Computed values

With SCAN+rVV10, we obtain for BeCd2O3 [Imm2] an energy of formation of -1.7 eV per atom.
Calculations on TiOs2Ge [Fm-3m] with DFT (PBEsol) yield an energy of formation of -0.4 eV per atom.